[PBEsol+D3(BJ)] ilmenite-type ZnSiO3 (space group R-3): ΔHf = -2.45 eV atom⁻¹; vs observed: ZnSiO3 (orthorhombic, Pbca): formation enthalpy -1232 kJ/mol, or -2.554 eV/atom
[LDA] Mn2RhCoGe2 (space group P-6m2): net magnetization = 0.92 Bohr magnetons per atom
[LDA] trigonal Sn2Hf4C3Ge3 (space group P3m1): volume = 19.2 Å³/atom
[PW91] trigonal ZrSiC2 (space group P3m1) (remark: doubtful: it includes the strain energy of another functional's geometry): ΔHf = -0.11 eV atom⁻¹
[LAK] cubic Ca2AuN (space group Fm-3m), 7.5 GPa: hole effective mass (harmonic mean over directions) = 0.273 m0
[HSE06] monoclinic Nb2TiVS8 (space group Cm), biaxially strained by +3% in the (001) plane, cell otherwise fixed: net magnetization = 0.18 Bohr magnetons per atom
[PBEsol] hexagonal CePdAs (space group P6_3/mmc): theoretical band gap Eg = 0.00 eV
[PBEsol] trigonal YSc2N3 (space group P-3m1), +2% [0001] uniaxial strain (remark: doubtful: the k-mesh, or the interpolation on it, may be too coarse; without LO-TO splitting): highest-frequency Γ mode without LO–TO splitting = 602 cm-1
[rigid-ion Morse (force field)] GeSiO4 (space group Cmmm), +2% biaxial strain in the (100) plane: volume = 9.1 Å³/atom
[MACE-MPA-0 (machine-learned potential)] tetragonal Fe3Cu3Sb2 (space group P-4m2): G_VRH = 46.16 GPa, VRH-averaged elastic modulus E = 121.9 GPa, C11 = 163.2 GPa, C12 = 96.28 GPa, C13 = 83.67 GPa, C33 = 163.8 GPa
[rev-vdW-DF2] SiGe5 (space group I-4m2), at 4.5 GPa: volume = 21.5 Å³/atom
[GLLB-SC] orthorhombic Sn2SSe (space group Pmn2_1), biaxially strained by +2% in the (010) plane, cell otherwise fixed: theoretical minimum vertical band gap = 1.681 eV